Experimentally, Al0.5In0.5N (alloy, wurtzite, P63mc) has an optical gap of 2.56 eV (film, sputtered on sapphire, degenerate n-type 10^20-10^21 cm-3, Burstein-Moss shifted). HSE06 hybrid DFT predicts that InAlN2 (space group R-3m) (at 12 GPa) has a calculated smallest direct gap of 3.960 eV.